First-principles data

formula; space group; method; average nearest-neighbor distance around Y (CN = 8) [Å]
fergusonite YNbO4; C2/c; DFT-PBEsol; 2.342